crystal; system; functional; result
[Hf(HO2)2(OH)2(H2O)2] in water; "distorted pentagonal bipyramidal, singlet, ligand bound by 2 O and 1 OH, protonated at O and coordinated O; ligand, in any protonation state: peroxide"; B3LYP-D4/C-PCM with no outer waters; "shortest Hf–O bond distance to the ligand 2.097 Å; longest bond length from Hf to the ligand's O 2.110 Å; bond length from Hf to the ligand's OH 2.305 Å; shortest bond distance r(Hf–OH) 2.022 Å; greatest hafnium–oxygen distance to coordinated OH⁻ 2.035 Å; shortest Hf–OH2 bond length 2.323 Å"
[Hf(CO3)(OH)2(H2O)3] in water; "pentagonal bipyramidal, singlet, ligand bound by 2 O; ligand, in any protonation state: carbonate"; B3LYP-D4/C-PCM with no outer waters; "shortest Hf–O bond distance to the ligand 2.168 Å; longest bond length from Hf to the ligand's O 2.173 Å; Hf–O(hydroxide) bond distance 2.012 Å; shortest Hf–OH2 bond length 2.277 Å; maximum Hf–O(water) bond length 2.342 Å"